First-principles data

1. orthorhombic ScIrCu(112) slab (Imma): r2SCAN meta-GGA work function φ 4.04 eV
2. Ga3AlP4 (I-42m): r2SCAN meta-GGA ρ 3.68 g/cm³, decomposition energy (negative if stable) 3 meV atom⁻¹, E_coh 3.79 eV atom⁻¹
3. rhombohedral LiHoS2 (R-3m): r2SCAN+rVV10 average volume per atom 19.8 Å³ per atom
4. monoclinic Hg16Cd16O31Te (Cm): r2SCAN meta-GGA total magnetic moment per atom 0.00 Bohr magnetons per atom
5. NiRh2S4 (Fd-3m): r2SCAN meta-GGA total magnetic moment per atom 0.00 Bohr magnetons per atom
6. cubic Zr2TcIn (Fm-3m): r2SCAN meta-GGA B0 142 GPa
7. SmNbO4 (C2/c): r2SCAN meta-GGA r2SCAN high-frequency relative permittivity 4.49
8. CdGa4Sb4Se (R3m), (11-20) surface: the study of adsorption in HSE06 (starting from r2SCAN+rVV10's structures) (remark: at this coverage) adsorption energy E_ads of H at the HSE06 level 0.81 eV
9. orthorhombic TaReSi(101) slab (Ima2): r2SCAN meta-GGA surface energy γ 2.26 J m⁻²
10. HfGe (Pnma), neutral Hf vacancy: r2SCAN meta-GGA neutral vacancy formation energy E_f for the lowest-electronegativity element 2.62 eV, ΔM_tot per vacancy 0.00 μB
11. Gd2NiRu3 (R-3m): r2SCAN meta-GGA max. atomic moment 7.16 μB, μ_0M_s 1.53 T, absolute DOS spin polarization at EF 17 %, energy of the lowest non-ferromagnetic order relative to the ferromagnetic state 22 meV per magnetic atom
12. monoclinic AgCl2 (C2/m): r2SCAN+rVV10 ΔHf -0.57 eV atom⁻¹
13. monoclinic Ba2Ta6O15(TeO3)2 (C2/m): HSE06 hybrid DFT theoretical band gap 4.40 eV
14. tetragonal ErAsO4(100) slab (I41/amd): r2SCAN meta-GGA (remark: 4f levels left out) ionisation energy 7.83 eV
15. orthorhombic Sc5As4Se (Immm): r2SCAN+rVV10 total magnetic moment per atom 0.00 Bohr magnetons per atom
16. Ca2YSbO6 (P21/c), (11-3) surface: r2SCAN meta-GGA surface energy γ 1.38 J m⁻²
17. orthorhombic Sc4CoAs (Pnma): r2SCAN meta-GGA theoretical band gap 0.00 eV
18. Ag32Sn7RuSe32 (Cm): r2SCAN+rVV10 B0 41 GPa
19. monoclinic Ag4TeO5 (C2/c): HSE06 hybrid DFT theoretical Eg^dir 1.00 eV, theoretical band gap in the presence of spin-orbit coupling 0.99 eV
20. triclinic Ca7BiZr8(BO3)16 (P-1): PBE0 ρ 3.88 g/cm³, decomposition energy (negative if stable) 36 meV atom⁻¹
21. orthorhombic Dy11S16(010) slab (P21212): the study of a molecule's splitting in DFT (r2SCAN, on a path from the gas that only a learned potential relaxed) (remark: on (010)) r2SCAN E_act for surface dissociation of H2 (gas-phase initial state) 0 eV
22. ZrCl4 (Pca21): HSE06 hybrid DFT theoretical Eg^dir 4.85 eV, theoretical band gap in the presence of spin-orbit coupling 4.84 eV
23. hexagonal Sc3SnN2 (P63/mmc): r2SCAN meta-GGA total magnetic moment per atom 0.00 Bohr magnetons per atom
24. tetragonal Ca15Cu16MnO32 (I4/mmm): r2SCAN+U modulus of elasticity in shear 67 GPa, tensile modulus 172 GPa